{"compound": "Sr2SbNbO6", "space_group": "I4/m", "method": "PBEsol", "heat of formation [eV per atom]": -2.51}